{"formula": "WCrB₂", "sg": "Amm2", "xc": "DFT-r2SCAN", "N(E_F) with SOC [per eV per atom]": 0.53, "atomisation energy per atom including spin-orbit effects [eV atom⁻¹]": 6.26}
{"formula": "YMgZnIn", "sg": "F-43m", "xc": "DFT-r2SCAN", "average Bader charge of Y [e]": 1.43, "average Bader charge of Mg [e]": 1.52, "average Bader charge of Zn [e]": -1.17, "average Bader charge of In [e]": -1.77}
{"formula": "U3NpOs2", "sg": "Cm", "xc": "DFT-r2SCAN", "shortest U–Np bond length [Å]": 2.56, "closest U–U contact distance [Å]": 2.58, "shortest U–Os bond length [Å]": 2.79}
{"formula": "Mn₂CoGe", "sg": "P4/mmm", "xc": "DFT-r2SCAN", "real part of the dielectric constant at a wavelength of 633 nm": 0.45, "ε_2 at 633 nm": 16}